DFT results

compound  space group  system  theory  result
cubic diamond (C)  -  substitutional nickel, charge -1, spin 3/2, about Td symmetry  r2SCAN on HSE06 geometries  net spin on all the C atoms 1.67 electrons; net spin on all the Ni atoms 1.33 electrons
4H-SiC  -  vanadium substituting for silicon paired with a hydrogen interstitial defect, 4H polytype, charge 0, spin 1, on the quasi-cubic site of Si, about Cs symmetry  PBEsol on HSE06 geometries  net spin on all the C atoms 0.15 electrons; net spin on all the H atoms 0.10 electrons; net spin on all the Si atoms 0.18 electrons; net spin on all the V atoms 1.57 electrons
monoclinic HfO₂  P2₁/c  carbon substituting for oxygen paired with calcium substituting for hafnium, charge 0, spin 1, on the O site with 3 Hf at a mean 2.08 Å, about C1 symmetry  PBEsol on HSE06 geometries  net spin on all the C atoms 1.15 electrons; net spin on all the Ca atoms 0.04 electrons; net spin on all the Hf atoms 0.24 electrons; net spin on all the O atoms 0.56 electrons